First-principles data

When the reaction (O)2Hf(NEtMe)2* + H2O → (O)2Hf(NEtMe)(OH)* + HNEtMe (co-reactant's ligand exchange; following O-H* + Hf(NEtMe)4 → O-Hf(NEtMe)3* + HNEtMe and then O-H* + O-Hf(NEtMe)3* → (O)2Hf(NEtMe)2* + HNEtMe; the grafted Hf is bonded to two O of the surface) on amorphous SiO2 with 4.1 OH per nm² (1.45 nm² cell) is calculated with r²SCAN+rVV10 (remark: one patch of a glass that a learned potential made; the reference surface relaxed to a lower form), the TS distance between the H and N atoms that become bonded is 1.44 Å, the TS distance between the Hf and O atoms that become bonded is 2.36 Å, the TS bond length of the O–H bond that is cleaved is 1.13 Å, the TS bond length of the Hf–N bond that is cleaved is 2.15 Å and the lower bound on the imaginary frequency of the transition state is 596 1/cm. We ran RPBE//rev-vdW-DF2 on the reaction C2H6* → C2H5* + H* on Al/Rh-terminated RhAl(110) (remark: not checked against measurements) and found that its energy of reaction with all species adsorbed separately is 0.58 eV. We ran r²SCAN-D4//ωB97X-D3(BJ) on gaseous Co(OH)2 (name: dihydroxocobalt) (remark: not checked against measurements) and found that its ionisation energy (vertical) is 9.20 eV, its adiabatic IE is 8.87 eV, its vertical electron affinity is 1.15 eV, its EA_ad is 1.37 eV and its vertical detachment energy of the anion is 1.59 eV. We ran transition-state theory on rev-vdW-DF2//r²SCAN+rVV10 on the reaction Mo(NtBu)2(NMe2)2 → Mo(NtBu)2(NMe2)* + NMe2* (Mo(NtBu)2(NMe2)2 = bis(tert-butylimido)bis(dimethylamido)molybdenum) on bare Ru(0001) (1.57 nm² cell, gas at 10 Pa) (remark: this method missed its lab check on sticking probabilities; a higher saddle may lie on the way; the saddle covers only part of the step; the saddle may be that of another motion) and found that its log10 of the net rate per site in s⁻¹ at 150 °C, ignoring competing reactions is 4.2, its log10 of the net rate per site in s⁻¹ at 250 °C, ignoring competing reactions is 4.1, its log10 of the net rate per site in s⁻¹ at 350 °C, ignoring competing reactions is 4.1 and its log10 of the net rate per site in s⁻¹ at 450 °C, ignoring competing reactions is 4.0. We ran RPBE//rev-vdW-DF2 on the surface reaction SiCl<sub>3</sub>CH<sub>3</sub>(a) → CH<sub>3</sub>(a) + SiCl<sub>3</sub>(a) over Si-terminated IrSi(011) (axes b < a < c) (remark: not checked against measurements) and found that its energy of reaction with all species adsorbed separately is -0.93 eV. When a Zn atom (neighbours O at 1.94, 1.98 and 2.01 Å; H at 1.62 Å; nearest metal Zn at 2.88 Å; 1.62 Å from the defect) at an O vacancy holding one H (charge -1; as H on metal; the missing O was bonded to 1 In and 3 Zn; nearest metals Zn at 1.6 Å, Zn at 1.8 Å, In at 2.0 Å, Zn at 2.1 Å and Zn at 3.5 Å) in non-crystalline In–Ga–Zn oxide with [In]:[Ga]:[Zn] = 1:1:4 is calculated with HSE06 ΔSCF on r²SCAN geometries (remark: not checked against measurements; a learned potential made the glass; it may ionize in a larger cell; metals trap two of the electrons, and in HSE06 such forms are almost never as stable as charge +1; without the cell's charged background, about 0.2 eV higher per unit of positive charge), the Zn 2p core-level shift (CLS) from the mean Zn binding energy in the pristine film is -0.06 eV. We ran ωB97M-V//ωB97X-D3(BJ) on the gas-phase dissociation Sc(MeCp)3⁻ → Sc(MeCp)2 + MeCp⁻ (remark: not checked against measurements) and found that its fragmentation energy at 0 K is 1.96 eV. We ran r²SCAN+rVV10 on RuO<sub>4</sub> adsorbed on chlorinated m-HfO<sub>2</sub>(-111) (2.3 nm⁻² terminal Cl, 6.9 nm⁻² bridging Cl) (coverage 0.76 per nm², intact) and found that its net QTAIM charge of the adsorbate is -0.02 e and its vacuum energy level shift on adsorption is -0.03 eV. When a (001)-oriented SrRuO<sub>3</sub>/P4mm-BaTiO<sub>3</sub>/SrRuO<sub>3</sub> heterostructure with SrO-terminated electrodes under short-circuit boundary conditions (17 cation planes thick, ending in TiO2, cubic perovskite SrRuO3 strained to fit the film, abrupt single-domain model, with Hf in place of all the outermost cations at its top interface) is calculated with PBEsol on r²SCAN+rVV10 geometries (remark: not checked against measurements; a band edge may be pinned at the Fermi level), the interface-averaged electron Schottky barrier in the up-polarized state minus that in the down-polarized state is 0.07 eV. When lanthanum-doped tetragonal ZrO<sub>2</sub> (space group P42/nmc) with La on 6.25% of its cation sites and compensating vacancies on 1.56% of its O sites (clamped to the polar phase's (111) plane at +2% biaxial strain, in its own lowest orientation, one quasi-random Zr30La2O63 cell) is calculated with r2SCAN meta-GGA (remark: not checked against measurements; the tetragonal cell is distorted, and is tetragonal only on average), the mean high-frequency relative permittivity is 4.97. When an O atom (bonded to 3 In; 2.63 Å from the defect) at interstitial H (charge -1; as H on metal; nearest metals In at 1.9 Å, In at 2.1 Å, In at 3.0 Å, Zn at 3.3 Å and Ga at 3.6 Å) in non-crystalline In–Ga–Zn oxide with [In]:[Ga]:[Zn] = 4:2:3 is calculated with LAK on r²SCAN geometries (remark: such values missed their lab check; a learned potential made the glass; usually not the lowest form at this charge), the nuclear quadrupole coupling constant C_Q of ¹⁷O is 4.20 MHz. We ran ωB97M-V//ωB97X-D3(BJ) on the gas-phase dissociation BCl(NEtMe)⁺ → BCl + NEtMe⁺ (rearranged) (remark: not checked against measurements) and found that its fragmentation energy at 0 K is 2.60 eV. When a free-standing 0.97 nm diameter [110] nanowire of Ir (Fm-3m) (14 atoms per repeat) is calculated with r2SCAN meta-GGA (remark: magnetic here, unlike the bulk, perhaps spuriously; functionals differ widely on its moments), the N(E<sub>F</sub>) is 1.13 states/(eV atom). When the gas-phase reaction WO2I2 + SiH4 → WO2HI + SiH3I is calculated with transition-state theory on CCSD(T)//PBE0-D3(BJ) (remark: not checked against measurements), the log10(k′/s⁻¹), with k′ the pseudo-first-order rate constant at 100 Pa co-reactant and 200 °C is -10.2, the log10(k′/s⁻¹), with k′ the pseudo-first-order rate constant at 100 Pa co-reactant and 300 °C is -7.9 and the log10(k′/s⁻¹), with k′ the pseudo-first-order rate constant at 100 Pa co-reactant and 400 °C is -6.3. When SiCl<sub>2</sub>I on Si-terminated MnP-type RhSi(011), axes b < a < c is calculated with r²SCAN+rVV10//rev-vdW-DF2 (remark: the same calculation in rev-vdW-DF2 missed its lab check), the ΔE<sub>f</sub> [HCl(g)/SiH<sub>4</sub>(g)/HI(g)/H<sub>2</sub>(g) reference] is -3.95 eV. We ran PBE0-D3(BJ)//ωB97X-D3(BJ) on gaseous RuH(CO) (name: carbonylhydridoruthenium) (remark: not checked against measurements; a ground state's spin is unsure) and found that its EA_ad is 0.87 eV and its vertical detachment energy of the anion is 1.70 eV. We ran r²SCAN with semicore states on an O atom (bonded to 3 In and 1 Ga at 1.87 to 2.60 Å) in amorphous In-Ga-Zn oxide (In:Ga:Zn = 2:1:2) (defect-free, quenched sample 2) (remark: such values missed their lab check; a learned potential made the glass) and found that its nuclear quadrupole coupling constant C_Q of ¹⁷O is 2.44 MHz. We ran DD-r²SCAN on interstitial Ni in wurtzite GaN (P63mc) (net spin 2 μB at charge +2 and 1 μB at charge +1) and found that its charge-state transition level (2+/+) referenced to the VBM is 1.70 eV and its charge-state transition level (2+/+) under the CBM is 1.99 eV. When the gas-phase reaction Ru(C2H5)Cp(CO)2 + Si(OH)4 → Ru(OSi(OH)3)(C2H5)(CO)2 + CpH (second reactant: a molecular model of a silanol, in a model with no Si-H; surface modeled: silica) is calculated with r²SCAN-D4//ωB97X-D3(BJ) (remark: not checked against measurements; the saddle lies below the separated products; another of the model's groups binds in the highest saddle, which may lie too low; part of the path wasn't followed, so the barrier may be higher), the enthalpy of activation at 298 K (singlet pathway, from separated reactants) is 84.9 kJ mol⁻¹. We ran ωB97M-V//r²SCAN+rVV10 on the etch step (*Ge)(*GeH)(*Si)SiH + HF(g) + HF(g) → (*Ge)(*GeH)(*Si)SiF + HF(g) + H2(g) (HF replacing H, with a second HF as the proton's relay) on Si<sub>0.5</sub>Ge<sub>0.5</sub>(100)-2×1 capped with one H per dimer atom (at a site where one Si atom starts bonded to H at 1.49, Si at 2.36, Ge at 2.40, Ge at 2.45 Å, 1.22 nm² cell) (remark: r2SCAN+rVV10 missed its lab check on barriers; one random arrangement of the alloy) and found that its activation barrier relative to the adsorbed state is 1.43 eV, its E<sub>TS</sub> relative to the separated reactants is 0.92 eV and its reverse barrier from the adsorbed products is 2.31 eV. When w-Ga<sub>0.75</sub>Sc<sub>0.25</sub>N:Y with Y at 12.5% of cation sites (stress-free, one quasi-random Ga30Sc12Y6N48 cell, lowest unconstrained path found for polarization reversal in 48 formula units) is calculated with r²SCAN+rVV10, the volume per cation site at the transition state is 25.78 Å3, the c/a at the transition state is 1.541 and the computed bandgap energy (at the transition state) is 2.41 eV. When oxygen-vacancy–fluorine complex near the interface of an amorphous HfO<sub>2</sub> film on amorphous In<sub>3</sub>GaZn<sub>2</sub>O<sub>8</sub> (0.5 Å into the amorphous In3GaZn2O8 from interface 2) is calculated with r2SCAN meta-GGA (remark: one site in one model; the defect moves or rebonds away from this site; a lower structure may be missing; not checked against measurements), the fluorine binding energy with respect to interstitial F 5.4 Å into amorphous In<sub>3</sub>GaZn<sub>2</sub>O<sub>8</sub> (positive = bound), Fermi level at the valence-band maximum of amorphous In<sub>3</sub>GaZn<sub>2</sub>O<sub>8</sub> is 0.53 eV, the binding energy versus interstitial F 5.4 Å into amorphous In<sub>3</sub>GaZn<sub>2</sub>O<sub>8</sub>, positive if bound, E<sub>F</sub> at the center of the a-In<sub>3</sub>GaZn<sub>2</sub>O<sub>8</sub> band gap is 1.34 eV and the E<sub>B</sub>, positive when bound, relative to interstitial F 5.4 Å deep in amorphous In<sub>3</sub>GaZn<sub>2</sub>O<sub>8</sub>, E<sub>F</sub> = E<sub>CBM</sub> of amorphous In<sub>3</sub>GaZn<sub>2</sub>O<sub>8</sub> is 1.34 eV. We ran rev-vdW-DF2 on Ni(Me-amd)2 adsorbed on Ni/Si-terminated NiSi(111) (Me-amd: N,N'-dimethylacetamidinate) (remark: this method missed its lab check on binding energies) and found that its adsorption Gibbs free energy ΔG<sub>ads</sub>(T, p) at T = 200 °C and p = 10 Pa, harmonic approximation is -3.02 eV, its adsorption Gibbs free energy ΔG<sub>ads</sub>(T, p) at T = 300 °C and p = 10 Pa, harmonic approximation is -2.65 eV and its adsorption Gibbs free energy ΔG<sub>ads</sub>(T, p) at T = 400 °C and p = 10 Pa, harmonic approximation is -2.28 eV. We ran optB86b-vdW on r²SCAN geometries on dissolved Mn in Ta2N (P-31m) (rich limits set by the pure elements or spontaneous vacancies, ignoring other compounds) (remark: not checked against measurements) and found that its activation energy for interstitial diffusion at equilibrium under Ta-rich conditions, referenced to the most stable site is 4.34 eV and its activation energy for interstitial diffusion at equilibrium under N-rich conditions, referenced to the most stable site is 5.89 eV. We ran r2SCAN meta-GGA on an In atom (neighbours O at 2.13, 2.16, 2.18, 2.18 and 2.22 Å; nearest metal Ga at 3.10 Å; 2.36 Å from the defect) at an O vacancy (charge +1; the missing O was bonded to 3 In; nearest metals In at 1.8 Å, In at 2.3 Å, In at 2.4 Å, Ga at 2.9 Å and Ga at 3.5 Å) in amorphous InGaZnO4 (cooled at 3 K/ps) (remark: not checked against measurements; a learned potential made the glass; it may ionize in a larger cell; this method's Ga and In couplings were 30 to 70% too small in two measured radicals; the isotropic part lacks core polarization; this form is never the stable one in HSE06) and found that its Fermi contact term for ¹¹⁵In is 239 MHz, its A<sub>min</sub>(¹¹⁵In) (hyperfine principal value of smallest magnitude) is 233 MHz, its intermediate-magnitude principal value of the ¹¹⁵In hyperfine tensor is 233 MHz and its ¹¹⁵In hyperfine interaction along the principal axis of strongest coupling is 251 MHz. When a Ge dangling bond (backed by two Ge and one O) near the interface of GeO2 on Ge(001) (0.9 Å into the Ge from interface 1, total charge 0, reaction: Ge• + H2 → Ge-H + H) is calculated with r²SCAN + harmonic transition-state theory (remark: one path at one site in one model; the released atom ends up bonded, not free; only H's modes are counted; no tunnelling; not checked against measurements), the forward H/D kinetic isotope effect at 125 °C is 4.8 and the forward H/D kinetic isotope effect at 400 °C is 2.8. When Ge on Zr's site next to interstitial F in monoclinic ZrO2 (P21/c) (in its lowest form at each charge) is calculated with DD-r²SCAN (remark: not checked against measurements), the V<sub>rel</sub> (q = -1, E<sub>F</sub> = VBM) is -2.6 Å3, the relaxation volume ΔV<sub>rel</sub> of the -1 charge state, Fermi energy at the conduction band edge is -2.9 Å3, the ∂E^f/∂ε<sub>biax</sub>, (001) plane, tensile ε > 0, q = -1, E<sub>F</sub> = VBM is 178 meV/% and the slope of defect formation energy vs. tensile strain, uniaxial stress along [100], charge -1, Fermi level at the valence band edge is 90 meV/%. We ran LAK on r²SCAN geometries on an O atom (bonded to 1 Ga and 3 Zn at 1.88 to 2.07 Å) in amorphous Ga-Zn oxide (Ga:Zn = 1:2) (defect-free, quenched sample 2) (remark: such values missed their lab check; a learned potential made the glass) and found that its nuclear quadrupole coupling constant C_Q of ¹⁷O is 3.19 MHz. When H<sub>2</sub>O* → OH* + H* on Ni(111) is calculated with harmonic transition-state theory on r²SCAN+rVV10//rev-vdW-DF2 (remark: the same calculation in rev-vdW-DF2 missed its lab check on barriers), the decadic logarithm of the forward rate coefficient in s⁻¹ at 200 °C is 3.4, the decadic logarithm of the forward rate coefficient in s⁻¹ at 300 °C is 4.9, the decadic logarithm of the forward rate coefficient in s⁻¹ at 400 °C is 6.0, the common logarithm of the rate constant of the back reaction in s⁻¹ per site, at 300 °C and unit coverages is -0.7 and the log10 of the reaction probability per incident gas molecule at 300 °C is -5.0. We ran rev-vdW-DF2//r²SCAN+rVV10 on partially I-substituted Si(100)-(2×1):H (one H per dimer atom, 3.4 H nm⁻² exchanged for I) (1.18 nm² cell) (remark: r2SCAN+rVV10 missed its lab check on level shifts) and found that its vacuum level offset between the modified and unmodified surfaces (modified minus unmodified), referenced to the bulk-like region of the slab is 0.47 eV. We ran r²SCAN+rVV10 on the band of the rock of NH2 bonded to Si (one mode per cell) at the reacting site after the step N-H* + SiMe3Cl → N-SiMe2Cl* + CH4 on β-Si<sub>3</sub>N<sub>4</sub>(0001) functionalized with NH<sub>2</sub> at 6.0/nm² and NH at 6.0/nm² (1.5 nm² cell) (remark: such values missed their lab check in r2SCAN+rVV10; the product may have lower forms; less sure, as it couples to atoms that were held) and found that its wave number (harmonic) is 884 1/cm and its harmonic wavenumber ν̃ of the deuterated analogue (D instead of H) is 664 1/cm. We ran transition-state theory on HSE06-D3(BJ)//r²SCAN+rVV10 on MoCl5 adsorbed on a full inhibitor layer of acetylacetone (enol) (bound by Hacac + OH* → C5H7O2* + H2O; 2.8 per nm²), less one molecule per cell, on OH-covered Cu<sub>2</sub>O(100) (5.6 bridging OH per nm²), a model for native Cu oxide (1.43 nm² cell) (remark: not checked against measurements; with estimated vibrations) and found that its Arrhenius E<sub>des</sub> for intact molecular desorption at 400 °C is 2.41 eV, its log10(k<sub>des</sub>/s⁻¹) for molecular desorption at 250 °C is -6.4, its log10(k<sub>des</sub>/s⁻¹) for molecular desorption at 400 °C is -1.2 and its log10(k<sub>des</sub>/s⁻¹) for molecular desorption at 550 °C is 2.1.